{"formula": "graphite (0001)", "case": "one impact of a neutral 5 eV Ar atom, incidence angle 45° from the surface normal, impact parameters 1.90 and 1.47 Å to two top-layer C atoms, slab at 0 K, at peak force on the projectile", "xc": "r²SCAN molecular dynamics", "remark": "the total energy wasn't well conserved; one trajectory, not a mean", "kinetic energy E_kin of the bombarding particle [eV]": 2.73}
{"formula": "uncovered Pt(111) substrate", "case": "one impact of a neutral 6.8 eV Xe atom, incident at 30° from the normal, on a line that passes 0.53 Å from Pt at the top and 0.58 Å from Pt 2.3 Å below the top, slab at 0 K, depths below the host's highest atom, negative above it", "xc": "r²SCAN molecular dynamics", "remark": "one trajectory, not a mean", "kinetic energy of the impinging particle at a simulation time of 1.3 fs [eV]": 6.86, "kinetic energy of the impinging particle at a simulation time of 24 fs [eV]": 6.90, "kinetic energy of the impinging particle at a simulation time of 44.4 fs [eV]": 6.88, "kinetic energy of the impinging particle at a simulation time of 65 fs [eV]": 6.55, "kinetic energy of the impinging particle at a simulation time of 86.6 fs [eV]": 5.11, "kinetic energy of the impinging particle at a simulation time of 107.6 fs [eV]": 1.05}
{"formula": "uncovered Mo(110) substrate", "case": "one impact of a neutral 5 eV Cl atom, arriving at 90° to the surface plane, directed at a point 0.1 Å from the highest molybdenum atom, line of approach 0.10 Å from top Mo and 1.47 Å from Mo 2.1 Å down from the top, target at 0 K, depths beneath the host's outermost atom, negative toward the vacuum", "xc": "r²SCAN molecular dynamics", "remark": "one trajectory, not a mean", "kinetic energy of the impinging particle at a simulation time of 1.3 fs [eV]": 7.00, "kinetic energy of the impinging particle at a simulation time of 11.2 fs [eV]": 8.05, "kinetic energy of the impinging particle at a simulation time of 20.5 fs [eV]": 8.54, "kinetic energy of the impinging particle at a simulation time of 31.4 fs [eV]": 0.72, "kinetic energy of the impinging particle at a simulation time of 37.1 fs [eV]": 1.12, "kinetic energy of the impinging particle at a simulation time of 53.1 fs [eV]": 2.98}
{"formula": "fluorinated m-HfO2(-111) (18.3 F/nm²)", "case": "one impact of a neutral 15 eV Ar atom, incident along the normal, aimed at a point 0.1 Å from the highest atom, which is F, on a line that passes 0.08 Å from F 1.8 Å above the top and 0.69 Å from Hf at the top, slab at 0 K, at the moment of the greatest force on the projectile", "xc": "r²SCAN molecular dynamics", "remark": "the total energy wasn't well conserved; one trajectory, not a mean", "kinetic energy E_kin of the bombarding particle [eV]": 3.86}